Q: What does r2SCAN+rVV10//rev-vdW-DF2 give for the elementary step MoOBr* + * → MoO* + Br* on Mo(111) (remark: this method puts whole depositions too far uphill)?
A: The energy change of the surface reaction, each species adsorbed on its own is -0.08 eV.

Q: What does rev-vdW-DF2 give for detachment of CH2CHCHCH from surface-bound Ru(CH2CHCHCH), with both CH2CHCHCH and Ru staying adsorbed, on Ru(10-11) (remark: this method puts whole depositions too far uphill)?
A: The energy change of the surface reaction, each species adsorbed on its own is -0.13 eV.